| Compound | Case | Functional | Isotropic component of the boron-11 hyperfine interaction [MHz] | ¹¹B anisotropic hyperfine constant b (A∥ = a + 2b) [MHz] | Boron-11 quadrupole coupling constant (QCC) [MHz] | Local spin population from Voronoi analysis [electrons] |
|---|---|---|---|---|---|---|
| zinc-blende BN | interstitial nitrogen, charge 0, spin 1/2, about D2 symmetry, nucleus: B with 4 N at 1.44 to 1.60 Å, 1.44 Å from the atom with the most spin, mean of 4 alike | PBEsol on HSE06 geometries | 13.7 | 4.52 | 0.69 | 0.019 |